Simulation summary

Calculations on the neutral O vacancy (V_O) (site 5 of 8) in monoclinic Ti3HfO8 (space group Pm, no. 6) (24-atom cell) with DFT (PBEsol) yield an average outward displacement of the defect's nearest neighbors of -0.041 Å and a largest host-atom relaxation distance of 0.334 Å.

With DFT (PBEsol), we obtain for monoclinic AlGaSe3 (space group Cc, no. 9) a mean high-frequency relative permittivity of 7.470 and a polarization-averaged long-wavelength refractive index of 2.733.

With DFT (PBE), we obtain for substitutional Sb on the S site (Sb_S) in trigonal Cd2SSe (space group P3m1, no. 156) (1 in 9) a ΔE_sub of 2.31 eV.

With DFT (PBEsol), we obtain for monoclinic Mo6C5 (space group C2/m, no. 12) a ΔE_f of -0.04 eV/atom.

With TPSS, we obtain for the neutral Fe vacancy (V_Fe) in rhombohedral FeBr3 (space group R-3, no. 148) (32-atom cell) (remark: doubtful: the moment doesn't fit the electron count, so bands are partly filled on this k-mesh) a total spin magnetic moment of the cell of 2.584 μ_B and a maximum atom-resolved spin moment of 3.651 μ_B.

Calculations on the neutral Al vacancy (V_Al) (next to 9 Al and 3 Cu) in trigonal Al3Cu (space group P-3m1, no. 164) (36-atom cell, Cu-rich) with PET-OMat-S (machine-learned potential) yield an energy of formation of 0.60 eV.

Calculations on a 2D sheet of monoclinic NbVSe4 (space group P2/m, no. 10) (1 layer) with vdW-DF-cx yield a vacuum work function of 5.04 eV.

With DFT (PBE), we obtain for Mg2Cd4Zn4TeS9 (space group R3m) (middle pair) (remark: doubtful: the cells may differ in a second way, such as a distortion that only some of them made, so their differences needn't come from the stated change) a defect pairing energy (negative when pairing is favourable) of -0.970 eV.

With WC, we obtain for the (110) face of orthorhombic tridymite (SiO2) (space group C2221, no. 20) (4.4 Å film) an E_vac − E_VBM of 8.35 eV. Measurements on SiO2 (amorphous) find an ionisation energy of 9.4 eV.

Calculations on substitutional Si on the P site (Si_P) (next to 1 B) in trigonal GaB2P3 (space group P3m1, no. 156) (1 in 12) with DFT (PBEsol) yield a calculated gap between the highest occupied and lowest unoccupied levels of 0.000 eV.

Calculations on the (110) face of cubic InAgLi2 (space group F-43m, no. 216) (9.2 Å film) with DFT (PBEsol) yield an average nearest-neighbor distance ⟨d_NN⟩ of 2.736 Å, a film thickness (nucleus to nucleus) of 7.254 Å and a shortest interatomic distance of 2.699 Å.

With DFT (r2SCAN), we obtain for substitutional Ti on the Sc site (Ti_Sc) (site 3 of 3) in monoclinic AlScN2 (space group Cm, no. 8) (1 in 6) an a-axis lattice constant of 17.56 Å, a lattice parameter b of 3.319 Å, a length of lattice vector c of 4.967 Å, an avg. dopant–NN distance (4 neighbors) of 2.018 Å and a relative change in mean atomic volume of -1.520 %.